Compound	Space group	Case	Functional	Remark	Result
MgCd2Te3	Cmc21	(110) surface, 4.5 Å film	sX-LDA	-	IP 6.28 eV
Mg2RhGa	P63/mmc	neutral Rh-on-Mg antisite, 32-atom cell, from the pure elements	r2SCAN+SOC	doubtful: it includes the strain energy of another functional's geometry	E_f -0.48 eV
Cs2PdSe2	Pbam	-	DFT (PBEsol)	-	atomic volume 31.3 A^3/atom
hexagonal magnesium boronitride	-	-	r2SCAN0	-	theoretical widest DOS gap near the Fermi level EF 3.573 eV; theoretical gap between the highest occupied and lowest unoccupied levels 3.573 eV
tetragonal copper tin arsenide Cu5SnAs	P4/mmm	Pb_As center, 1 of 4 replaced	r2SCAN+SOC	doubtful: it includes the strain energy of another functional's geometry	substitution energy E_sub 1.32 eV
hexagonal Y-Cu-Ga compound YCu4Ga6	P-6m2	-	hybrid DFT (HSE06)	-	enthalpy of formation -0.25 eV/atom
NbPt7	C2/m	-	DFT (r2SCAN)	-	lattice parameter a 8.901 Å; unit-cell edge length b 3.916 Å; lattice parameter c 7.958 Å
KLi6BiO6	R-3m	Sb substituting for Bi, 1 in 4	hybrid DFT (HSE06)	doubtful: it includes the strain energy of another functional's geometry	substitution energy E_sub -2.65 eV
tetragonal ytterbium iron germanide YbFe2Ge2	I4/mmm	(1 0 0) face, 7.7 Å slab	HISS	doubtful	WF 3.98 eV
PdPt2Sb2	R-3m	In substituting for Sb, 1 in 14	DFT (PBEsol)	-	substitution energy E_sub 0.32 eV
MnFeB3	Cmcm	(001) surface, 10.3 Å film	hybrid DFT (HSE06)	doubtful: it includes the strain energy of another functional's geometry	surface energy 2.52 J/m2
trigonal S2TaTe2W	P3m1	As_Te center (site 2 of 4), 1 of 12 replaced	DFT (r2SCAN)	doubtful: the average over energy may be far from the value at the Fermi level itself, and can even change the other way	density of states N(E) averaged over approximately EF ± 0.4 eV 0.494 states/eV per atom
tetragonal V-Cr compound V8Cr	I4/mmm	(1 0 0) face, 13.3 Å slab	hybrid DFT (HSE06)	-	theoretical E_gap 0.00 eV
6H-zinc monosulfide	-	Au_Zn center (site 1 of 3), 1 of 24 replaced	DFT (r2SCAN)	-	lattice parameter a 3.810 Å; lattice parameter c 18.79 Å; mean dopant–neighbour distance over the 4 closest atoms 2.452 Å; change in cell volume per atom 0.558 %
tetragonal uranium diarsenide (UAs2)	P4/nmm	(1 0 0) face, 9.8 Å slab	MACE-MPA-0 (machine-learned potential)	-	surface energy 1.38 J/m2
tetragonal Nb-Ru-Ni-Al compound NbRuNiAl	I-4m2	-	hybrid DFT (HSE06)	-	density of states N(E) averaged over approximately EF ± 0.4 eV 0.222 states/eV per atom